Simulation summary

[r²SCAN + Landauer transport] O at the Σ9 (114)[1-10] symmetric tilt grain boundary in bcc Mo, interstitial, 1.19 solute atoms per nm² (remark: this method missed its lab check on pure metals' clean boundaries): Δγ_GB (specific resistance change from the clean GB) = 0.083 fΩ m², RA = 0.974 fΩ m², average electron reflection coefficient = 54.5 %, G/A (Landauer) = 0.5596 ×10¹⁵ S/m²